Simulation summary

| formula | space group | functional | remark | hole conductivity effective mass (directional harmonic mean) [m_0] |
|---|---|---|---|---|
| BiBa4I5 | No. 71 | WC | doubtful: the differences between the cells may be largely numerical noise or rounding | 0.546 |
| AlInSrS4 | No. 125 | r²SCAN+D3(BJ)-ATM | - | 1.067 |
| Cs4Ag2AsBi | No. 38 | mBJ | - | 1.771 |
| Bi4Sb2Se3 | No. 164 | LDA | - | 0.141 |